Simulation summary

(Nd, Al) co-substituted perovskite BaTiO$_{3}$ (4 Nd on Ba sites and 4 Al on Ti sites per 8 formula units), one quasi-random cell, stress-free by HSE06 on r2SCAN+rVV10 geometries (remark: not checked against measurements; the frozen 4f shell biases this method) => E$_{form}$ from 0.5 perovskite-type BaTiO$_{3}$ and 0.5 perovskite-type NdAlO$_{3}$ 270.3 meV per formula unit